Simulation summary

With r2SCAN+rVV10 with HSE06 band edges, we obtain for O(S) in GeS₂ (P4₂/nmc) (growth conditions most conducive to defect formation) a formation energy at the VBM for charge state 0 of 0.62 eV, a formation energy at the VBM for charge state -1 of 3.07 eV and a formation energy at the VBM for charge state -2 of 5.37 eV.